Calculated properties

## monoclinic Sb3Al2AsN2P2 (Cm), using the In3Al2AsN2P2 cell parameters
PBEsol results
remark: doubtful: the result may have an error that comes from the set-up or the analysis
average first-shell bond length around the Sb site: 2.464 Å

## Ga3B2NSb4 (R3m)
r2SCAN results
remark: doubtful: the result may have an error that comes from the set-up or the analysis
average first-shell bond length around the Sb site: 2.361 Å

## monoclinic lanthanum diantimonide (LaSb2) (P2_1/c)
PBEsol results
average first-shell bond length around the Sb site: 2.930 Å